{"formula": "Hf3TiSe8", "sg": "No. 1", "xc": "MS0", "hole eff. mass (directional harmonic avg.) [m₀]": 0.289}
{"formula": "Ca3Ni4In4", "case": "(001) film, roughly 8 angstroms thick, using the ordered phase's crystallographic axes", "xc": "SG4", "WF [eV]": 4.0}
{"formula": "Pt2NiCu3", "sg": "No. 141", "case": "(001) surface plane, t_film = 22.0 Å", "xc": "r2SCAN+rVV10", "surface energy per unit area [J/m²]": 2.3}
{"formula": "pseudobrookite-type Sc2TiO5", "xc": "r2SCAN+D3(BJ)", "hole eff. mass (directional harmonic avg.) [m₀]": 1.416}
{"formula": "Ta2Nb2As7P", "sg": "P1", "xc": "r2SCAN meta-GGA", "cell volume per atom [Å^3/atom]": 18}
{"formula": "Ni2CuAl3", "sg": "No. 123", "xc": "SevenNet-l3i5 (machine-learned potential)", "remark": "without LO-TO splitting", "highest phonon wavenumber at q = 0 (without LO–TO splitting) [1/cm]": 326}
{"formula": "SrPd2Bi", "sg": "No. 33", "case": "(100) surface plane, t_film = 11.6 Å", "xc": "PET-OMAD-S (machine-learned potential)", "surface energy per unit area [J/m²]": 0.7}
{"formula": "Au4Sn2Bi3", "sg": "C2/m", "case": "(110) surface, 7.9 Å film", "xc": "HSE06 hybrid DFT", "WF [eV]": 4.3}
{"formula": "BaMgAg2In2", "sg": "No. 12", "case": "rubidium substitutional on barium, 1 of 4 replaced", "xc": "HSE06 hybrid DFT", "D(E) averaged from about 0.4 eV below to about 0.4 eV above EF [states/eV per atom]": 0.389}
{"formula": "YPt2Ga", "case": "(10-10) film, roughly 11 angstroms thick, using the ordered phase's crystallographic axes, outermost platinum atoms replaced by gold", "xc": "r2SCAN meta-GGA", "WF [eV]": 3.6}
{"formula": "Mg2STe", "sg": "No. 122", "case": "(110) surface plane, t_film = 6.4 Å", "xc": "HSE06 hybrid DFT", "computed band-gap energy [eV]": 3.3}
{"formula": "MgY2AlN", "sg": "No. 123", "case": "neutral vacant magnesium site, 30 atoms per supercell, pure elements as reference", "xc": "HSE06 hybrid DFT", "remark": "doubtful: it includes the strain energy of another functional's geometry", "ΔEf [eV]": 2.1}